First-principles data

| formula | symmetry | theory | wavelength of the reflectance dip [nm] | reflectance R(λ_dip) [%] |
|---|---|---|---|---|
| Ag1 O6 Pd1 Pt2 | Cmmm, orthorhombic | r2SCAN | 420 | 32 |
| Ba2 Ga6 Ir1 Pd1 | R-3m, rhombohedral | r2SCAN | 660 | 50 |
| In8 Ir1 Sc2 | P4/mmm, tetragonal | r2SCAN | 390 | 54 |
| Cu1 Ir1 Ti2 | Cmcm, orthorhombic | r2SCAN | 460 | 37 |
| Zr2TiTe6 | C2/m | r²SCAN+rVV10 | 540 | 30 |
| Ag2 Ba1 In1 Te4 | I-42m, tetragonal | r²SCAN+rVV10 | 440 | 32 |
| VMnCo4Si2 | R-3m | r2SCAN | 620 | 44 |
| Bi1 C1 Zr3 | Cmcm, orthorhombic | r2SCAN | 400 | 39 |
| Ba1 N4 Ni2 | Cmmm, orthorhombic | r2SCAN | 450 | 31 |
| As1 Sn1 Y2 | R-3m, rhombohedral | r²SCAN+rVV10 | 610 | 37 |
| Ba6 F1 In2 O1 | Fm-3m, cubic | r²SCAN+rVV10 | 440 | 33 |
| Hf1 Nb1 Rh1 Ti1 | P4mm, tetragonal | r2SCAN | 420 | 48 |
| Al1 Cu1 Pd1 Zr1 | P63mc, hexagonal | r2SCAN | 750 | 34 |
| Ti10CuSb5 | I422 | r2SCAN | 480 | 40 |
| Ag5 La6 Zn1 | Immm, orthorhombic | r2SCAN | 580 | 52 |
| Ga3 Sc2 Zn3 | Pmmm, orthorhombic | r2SCAN | 700 | 55 |
| Au4 Sn3 Sr2 Zn1 | P-4m2, tetragonal | r2SCAN | 670 | 57 |
| Cu1 Nd1 Si1 | P63/mmc, hexagonal | r2SCAN | 480 | 28 |
| Bi1 Sc4 Te3 | Cmmm, orthorhombic | r²SCAN+rVV10 | 570 | 28 |
| Nb12IrPt3 | Pmmm | r2SCAN | 580 | 64 |
| Ge1 Ir2 Ti1 | I4/mmm, tetragonal | r2SCAN | 630 | 51 |
| P3 S4 Y8 | C2/m, monoclinic | r2SCAN | 440 | 21 |
| Cd1 Rh2 Ti1 | P4/mmm, tetragonal | r2SCAN | 480 | 45 |
| La1 Pt1 Sb1 | P63/mmc, hexagonal | r²SCAN+rVV10 | 520 | 38 |